Cd₅OS₄ (120) surface (space group I4̄, No. 82); r²SCAN+rVV10; ionisation energy 6.2 eV
Ge₂Te₃ (001) surface (space group C2/m, No. 12); r²SCAN+D4; ionisation energy 5.4 eV
Gd₂HgO₄ (001) surface (space group C2/m, No. 12); r2SCAN meta-GGA; ionisation energy 6.2 eV
Ca₃Bi₂Te₆ (0001) surface (space group R3̄m, No. 166); r2SCAN meta-GGA; ionisation energy 5.8 eV
Cs₂Cd₂O₃ (011) surface (space group P2₁/c, No. 14); r2SCAN meta-GGA; ionisation energy 2.8 eV
La₂MoO₆ (103) surface (space group I4̄2m, No. 121); r2SCAN meta-GGA; ionisation energy 6.7 eV
chalcopyrite LiGaTe₂ (110) surface; r2SCAN meta-GGA; ionisation energy 5.8 eV
Ga₂BiAs (110) surface (space group I4̄2d, No. 122); r²SCAN+rVV10; ionisation energy 4.6 eV
sulvanite-type Cu₃NbTe₄ (100) surface; r²SCAN+rVV10; ionisation energy 4.6 eV
La₃Mn₂Sb₃O₁₄ (011̄2) surface (space group R3̄m, No. 166); r²SCAN+U; ionisation energy 3.7 eV
BaCd₂V₂O₈ (101̄1) surface (space group P3̄, No. 147); r²SCAN+U; ionisation energy 6.8 eV
Ba2PbO4 (space group Pbam), (111) surface; r2SCAN meta-GGA; ionisation energy 4.0 eV